First-principles data

Al2B2AsP3 (Pm, No. 6) was studied in DFT (LDA) (remark: doubtful: it includes the strain energy of another functional's geometry), where its mixing enthalpy with respect to Pmn21 AlBP2 and Pmn21 AlBAs2 equals -11.37 meV atom⁻¹.